Computed values

| formula | symmetry | system | functional | remark | result |
|---|---|---|---|---|---|
| orthorhombic IrNi4PtSi6 | Pmm2 | - | HSE06 hybrid DFT | - | calculated energy band gap 0.00 eV |
| Ti4Se6TeS | P1 | - | r2SCAN+D3(BJ) | - | density ρ 5.130 g cm⁻³; mean nearest-neighbor separation 2.502 Å; lattice constant a 7.062 Å; unit-cell edge length b 7.080 Å; c 7.082 Å; average Ti-site bond length (8 nearest neighbors) 2.790 Å |
| triclinic CoIr3La18Ni2 | P-1 | - | MACE-MPA-0 (machine-learned potential) | - | cell volume per atom 34.1 Å³ per atom |
| 1T-TiS2 | P-3m1 | - | HSE06+D3(BJ) | doubtful: it includes the strain energy of another functional's geometry | total energy with respect to the C2/m structure -252.8 meV/atom |
| Sc6Ru3Pd2 | Immm | - | DFT-LDA | - | cell volume per atom 17.1 Å³ per atom |
| SrPdNiAl5 | Imm2 | - | r2SCAN meta-GGA | - | formation energy per atom -0.58 eV/atom |
| cubic BiP3Sc4 | Pm-3m | - | SOGGA11 | - | cell volume per atom 21.5 Å³ per atom |
| monoclinic C6H10O6 | C2 | P = 4 GPa | ωB97X | - | calculated direct gap E_g,dir 11.40 eV |
| orthorhombic NiO2Zn | Pmmm | - | DFT (PBEsol) | - | electron effective mass m* 1.07 m_e |
| Ba2MnTeO6 | P4/mmm | P4/mmm order with 67% unlike pairs | PBEsol+DMFT | - | calculated energy band gap 0.00 eV |
| tetragonal PtRuTiZn | I-4m2 | with the lattice vectors of TiCoPtZn | HSE06 hybrid DFT | - | electronic DOS in a window of about ±0.4 eV centered on the Fermi energy 0.094 states/eV per atom |
| rhombohedral I6LaNaTl2 | R3 | - | PET-OMat-S (machine-learned potential) | without LO-TO splitting | maximum zone-center phonon frequency (no LO-TO splitting) 125 1/cm |